Calculated properties

With HSE06, we obtain for a (10-10) surface slab of Ca2MgIn6 (about 11 Å thick (on the ordered crystal's own axes), with Al for the outermost In) a calculated Eg of 0.00 eV.